Simulation summary

formula; system; theory; remark; free-surface segregation energy from a substitutional site in bulk Mo (negative if bound) (solute at its most stable site on either fracture surface) [eV]
bcc Mo symmetric tilt Σ9 (221)/[1-10] GB with Zn solute; Γ = 1/0.89 atoms/nm²; r2SCAN meta-GGA; not checked against measurements; -1.61